TlNiS (space group P2₁/c, No. 14)
functional: r2SCAN+rVV10
formation energy: -0.35 eV/atom

Cs₃P₂(111̄) surface (space group C2/c, No. 15)
functional: r2SCAN+rVV10
surface energy: 0.24 J/m²

double perovskite strontium iron tungstate
functional: r2SCAN+U
bulk modulus K: 143 GPa

MnRh (space group Pm-3m)
functional: DFT-r2SCAN
crystal density: 9.38 g/cm³
formation energy ΔEcp relative to the most competing phases: -91 meV atom⁻¹
cohesive energy of the solid: 4.75 eV/atom
Fermi-level density of states: 0.81 per eV per atom

Th₅Pb₃(101̄2) surface (space group P6₃/mcm, No. 193)
functional: DFT-r2SCAN
remark: on (10−12), N next to Th, H to Pb and Th
r2SCAN energy of NH₃ fragments coadsorbed on neighboring sites: -1.76 eV

BiCuS (space group Pnma)
functional: DFT-r2SCAN
modulus of rigidity (G): 13 GPa
Young's modulus (Y): 37 GPa

Ir₂ZnSi(101) surface (space group P4/mmm, No. 123)
functional: DFT-r2SCAN
work function: 4.80 eV

ScNi₂Ge(0001) surface (space group P6₃/mmc, No. 194), treated as non-magnetic
functional: DFT-r2SCAN
surface energy: 1.69 J/m²

Pd6Si (space group Cmcm), (112) surface
functional: DFT-r2SCAN
surface energy: 1.56 J/m²

Sr₂SnO₄ (strontium orthostannate) (space group Cmce, No. 64), sulfur interstitial defect
functional: the study of a defect (r2SCAN, against HSE06's band edges)
defect formation energy E_f (EF at midgap, most favorable chemical potentials): 3.32 eV
interstitial E_f at EF = Eg/2 (elemental chemical potential): 2.07 eV

Ca₈Mg₈(NO₄)(AsO₄)₇F₈ (space group C2, No. 5)
functional: DFT-r2SCAN
formation energy: -2.63 eV/atom

pyrochlore In₂Ir₂O₇
functional: DFT-r2SCAN
modulus of rigidity (G): 89 GPa
Young's modulus (Y): 235 GPa

MgZnSe2 (space group P-4m2)
functional: DFT-r2SCAN
high-frequency dielectric constant ε∞ (r2SCAN): 5.22

NaCuTe (space group P4/nmm, No. 129), neutral vacant tellurium site
functional: r2SCAN+rVV10
net moment change per monovacancy (ΔM_vac): 0.00 μB

Cs₁₂SrHg₁₁Sb₁₂Se₃₆(110) surface (space group Cm, No. 8)
functional: DFT-r2SCAN
remark: perhaps lowered by a distortion
surface energy: 0.19 J/m²

YNi6Ge4 (space group R-3m), (11-26) surface
functional: DFT-r2SCAN
work function: 4.07 eV